First-principles data

According to r²SCAN+rVV10 shifted to the HSE06 gap, K2LiGeBr5 [Cmc21] has a refractive index at 589 nm (along a) of 2.05, a refractive index at 589 nm (along b) of 2.02 and a refractive index at 589 nm (along c) of 1.98.

According to r²SCAN+rVV10 shifted to the HSE06 gap, RbAgIBr6 [Imm2, #44] has a refractive index at 589 nm (along a) of 1.71, a refractive index at 589 nm (along b) of 2.86 and a refractive index at 589 nm (along c) of 3.24.

At the r²SCAN+rVV10 shifted to the HSE06 gap level, C16H24MnN6O10S4 [P-1, #2] shows a refractive index at 589 nm (at 14° from a) of 1.58, a refractive index at 589 nm (at 6° from c) of 1.80 and a refractive index at 589 nm (at 33° from b) of 2.10.

According to r²SCAN+rVV10 shifted to the HSE06 gap, KBiCl6 [P1, #1] has a refractive index at 589 nm (at 36° from b) of 1.86, a refractive index at 589 nm (at 36° from c) of 1.93 and a refractive index at 589 nm (at 43° from a) of 2.57.

According to r²SCAN+U shifted to the HSE06 gap, CrPO4 [P-1] has a refractive index at 589 nm (at 12° from b) of 1.74, a refractive index at 589 nm (nearly perpendicular to the ab plane) of 1.77 and a refractive index at 589 nm (at 8° from a) of 1.86.

According to r²SCAN shifted to the HSE06 gap + spin-orbit coupling, bismuth orthoniobate (BiNbO4) [C2, #5] has a refractive index at 589 nm (along b) of 2.21, a refractive index at 589 nm (at 25° from c) of 2.23 and a refractive index at 589 nm (at 46° from a) of 2.54.

At the r²SCAN shifted to the HSE06 gap level, Na4InSbO6 [C2, #5] shows a refractive index at 589 nm (perpendicular to the ab plane) of 1.76, a refractive index at 589 nm (along b) of 1.81 and a refractive index at 589 nm (along a) of 1.81.

According to r²SCAN+rVV10 shifted to the HSE06 gap, C8H7ClO3 [P21, #4] has a refractive index at 589 nm (nearly perpendicular to the bc plane) of 1.58, a refractive index at 589 nm (along b) of 1.84 and a refractive index at 589 nm (at 5° from c) of 1.85.